Computed values

[r2SCAN+D3(BJ)] monoclinic NbTe2Se (space group Pm, monoclinic) (remark: doubtful: the cell and its end members may not have kept one structure): mixing enthalpy with respect to P21/m NbTe3 and P21/m NbSe3 = 21.78 meV per atom